Computed values

beta-TeO3, at 2 GPa by DFT (PBEsol) => K0 109 GPa
MgZnTe2 (space group #115), -0.75% biaxial strain in the (001) plane by PET-OMAD-S+D3(BJ) (machine-learned potential) => strain energy per atom 0.482 meV per atom, mean in-plane normal stress in the tension-positive convention -0.354 GPa